We ran DFT (LDA) on a sheet of Mo₂ZrO₈ and found that its ionization energy is 8.93 eV.